HSE06 predicts that a (10-10)-oriented surface of trigonal Co2AuCuSn4 (P-3m1) (7.0 Å thick film) has a calculated E_g of 0.0 eV.